Within LC-ωPBE-D3(BJ)/SMD//B3LYP-D4, the aqueous cleavage of the Si-O bond of Si(CH3)(OH)2-OSiH3 (a cluster model of a low-k organosilicate) by H2PO4⁻ (3 further explicit waters, etchant at 1 mol/L, associative path) (remark: this method missed its lab check; the change with temperature is unreliable) is found to have a log10(k_Eyring/s⁻¹) per bond at 80 °C with 1 mol/L etchant of 1.2 and a log10(k_Eyring/s⁻¹) per bond at 160 °C with 1 mol/L etchant of 1.6. Within r2SCAN-D4/SMD//B3LYP-D4, the aqueous cleavage of the Si-O bond of Si(OSi(OH)3)2F-OSi(OH)3 (a cluster model of SiO2) by HF with H3O⁺ (3 further explicit waters, etchant at 1 mol/L, its parts already together, associative path) (remark: this method missed its lab check; the change with temperature is unreliable) is found to have a log10 of the per-bond transition state theory rate in s⁻¹ at 80 °C with 1 M preformed etchant complex of 1.6. Within r2SCAN-D4/SMD//B3LYP-D4, the cleavage of the Si-O bond in SiH2(SiH3)-OH (Si cluster model) by aqueous HF (3 further explicit waters, etchant at 1 mol/L, associative path) (remark: this method missed its lab check; the change with temperature is unreliable) is found to have a log10(k_Eyring/s⁻¹) per bond at 80 °C with 1 mol/L etchant of 4.3. Within LC-ωPBE-D3(BJ)/SMD//B3LYP-D4, the aqueous cleavage of the Zn-O bond of Zn(OH)(H2O)2-OZn(OH)(H2O)2 (a cluster model of an oxide of In, Ga, Zn or Sn, such as IGZO or ITO) by H2SO4 (3 further explicit waters, etchant at 1 mol/L, its parts already together, a path on which the metal first binds the new group) (remark: this method missed its lab check; the change with temperature is unreliable; the metal has fewer neighbors than in many solids, so may react far more easily than its film; the metal may hold too few waters; ωB97M-V's barriers on metals are below measured ones; forms with a further bridge, which can be much lower, were left out) is found to have a log10 of the per-bond transition state theory rate in s⁻¹ at 80 °C with 1 M preformed etchant complex of 7.5 and a log10 of the per-bond transition state theory rate in s⁻¹ at 160 °C with 1 M preformed etchant complex of 8.4. Within ωB97M-V/C-PCM//B3LYP-D4, the breaking of the Si-Ge bond in a cluster model of SiGe, SiF3-GeH3, on reaction with F⁻ in the aqueous phase (3 further explicit waters, etchant at 1 mol/L, associative path) (remark: this method missed its lab check; the change with temperature is unreliable; ωB97M-V's barriers for Ge and SiGe are far above those from measured etch rates) is found to have a log10(k_Eyring/s⁻¹) per bond at 80 °C with 1 mol/L etchant of 4.8. the aqueous oxidation of the Ge-Si bond of GeH2(SiH3)-SiH3 (a cluster model of SiGe) by H2O2 with NH3 (3 further explicit waters, etchant at 1 mol/L, its parts already together, multistep oxidation) was studied in ωB97M-V/C-PCM//B3LYP-D4 (remark: this method missed its lab check; the change with temperature is unreliable; the vibrations don't confirm a saddle; ωB97M-V's barriers for Ge and SiGe are far above those from measured etch rates), where its log10 of the per-bond transition state theory rate in s⁻¹ at 80 °C with 1 M preformed etchant complex equals -1.1. Within PBE0-D3(BJ)/SMD//B3LYP-D4, the aqueous cleavage of the Mo-O bond of MoO2(OH)-OMoO2OH (a cluster model of MoO3) by water (helped by NH3) (3 further explicit waters, etchant at 1 mol/L, hydrolysis) (remark: this method missed its lab check; the change with temperature is unreliable; the metal has fewer neighbors than in many solids, so may react far more easily than its film; the metal may hold too few waters; ωB97M-V's barriers on metals are below measured ones; forms with a further bridge, which can be much lower, were left out) is found to have a log10(k_Eyring/s⁻¹) per bond at 80 °C with 1 mol/L etchant of 6.4. Within PBE0-D3(BJ)/SMD//B3LYP-D4, Si–O bond cleavage in Si(OSiH3)2(NH2)-OSiH3 (silicon oxynitride cluster model) by H2O in aqueous solution (3 further explicit waters, in pure water, associative path) (remark: this method missed its lab check; the change with temperature is unreliable) is found to have a log10 k (Eyring, per bond, k in s⁻¹, 80 °C, pure water) of 0.0 and a log10 k (Eyring, per bond, k in s⁻¹, 160 °C, pure water) of 0.4. the aqueous cleavage of the Si-Ge bond of Si(GeH3)2F-GeH3 (a cluster model of SiGe) by water (3 further explicit waters, in pure water, associative path) was studied in r2SCAN-D4/SMD//B3LYP-D4 (remark: this method missed its lab check; the change with temperature is unreliable; ωB97M-V's barriers for Ge and SiGe are far above those from measured etch rates), where its log10 k (Eyring, per bond, k in s⁻¹, 80 °C, pure water) equals -0.2 and its log10 k (Eyring, per bond, k in s⁻¹, 160 °C, pure water) equals 0.7. the aqueous cleavage of the Si-O bond of Si(OSiH3)2(CH3)-OSiH3 (a cluster model of a low-k organosilicate) by acid hydrolysis with H3O⁺ (3 further explicit waters, etchant at 1 mol/L, associative path) was studied in ωB97M-V/C-PCM//B3LYP-D4 (remark: this method missed its lab check; the change with temperature is unreliable; probably too high, as the hydronium must stay beside the bond), where its log10(k_Eyring/s⁻¹) per bond at 80 °C with 1 mol/L etchant equals -3.6 and its log10(k_Eyring/s⁻¹) per bond at 160 °C with 1 mol/L etchant equals -2.4. the aqueous oxidation of the Si-Si bond of Si(OH)-Si across the dimer of a nine-atom cage cut from Si(100) and capped with H (a cluster model of silicon) by H2O2 (3 further explicit waters, etchant at 1 mol/L, multistep oxidation) was studied in PBE0-D3(BJ)/SMD//B3LYP-D4 (remark: this method missed its lab check; the change with temperature is unreliable), where its log10(k_Eyring/s⁻¹) per bond at 80 °C with 1 mol/L etchant equals -0.5. the aqueous cleavage of the Si-N bond of Si(NH2)2-NH in the ring Si(NH2)2NH(SiH2NH) (a cluster model of silicon nitride) by water (3 further explicit waters, in pure water, associative path) was studied in PBE0-D3(BJ)/SMD//B3LYP-D4 (remark: this method missed its lab check; the change with temperature is unreliable; ωB97M-V's Si-N barriers are far below those from measured etch rates), where its log10 k (Eyring, per bond, k in s⁻¹, 80 °C, pure water) equals 1.7 and its log10 k (Eyring, per bond, k in s⁻¹, 160 °C, pure water) equals 2.2.